[r²SCAN, from the Fermi surface] SrAuIn₄ (space group Cmcm, No. 63): average Drude plasma frequency = 4.63 eV
[r²SCAN, from the Fermi surface] Sc₃As₂Se (space group Immm, No. 71): average Drude plasma frequency = 3.99 eV